Simulation summary

[RPA@r2SCAN] ZnPbSe₂ in P4/mmm: alloy formation enthalpy from the Fm3̄m parent compounds PbSe and ZnSe = 188.0 meV per atom